Simulation summary

Formula  Case  Method  Result
[Ga(C3H5NO2S)(H2O)3]⁺ in aqueous solution  octahedral, singlet, ligand bound by 1 amine N, 1 carboxyl O and 1 thiol S; ligand, in any protonation state: L-cysteinate  B3LYP-D4/C-PCM with 12 explicit outer waters  ⟨r(Ga–O_carboxyl)⟩ 2.048 Å; average Ga–N(amine) bond length 2.070 Å; mean bond length from Ga to the ligand's thiol S 2.384 Å; average gallium–water bond length 2.029 Å; number of H-bonds donated by the solute to the outer waters 8; number of solute–outer water hydrogen bonds with the solute as acceptor 5
[Ga(C7H5O2)(H2O)5]2+ cation in aqueous media  octahedral, singlet, ligand bound by 1 carboxyl O; ligand, in any protonation state: benzoate  B3LYP-D4/C-PCM with 12 explicit outer waters  ⟨r(Ga–O_carboxyl)⟩ 1.978 Å; average gallium–water bond length 1.996 Å; number of H-bonds donated by the solute to the outer waters 9; number of solute–outer water hydrogen bonds with the solute as acceptor 1
[Ga(C2H4NO2)(OH)(H2O)3]⁺ in aqueous solution  octahedral, singlet, ligand bound by 1 amine N and 1 carboxyl O; ligand, in any protonation state: glycinate  B3LYP-D4/C-PCM with 12 explicit outer waters  ⟨r(Ga–O_carboxyl)⟩ 1.971 Å; average Ga–N(amine) bond length 2.086 Å; mean Ga–OH bond distance 1.904 Å; average gallium–water bond length 2.060 Å; number of H-bonds donated by the solute to the outer waters 8; number of solute–outer water hydrogen bonds with the solute as acceptor 5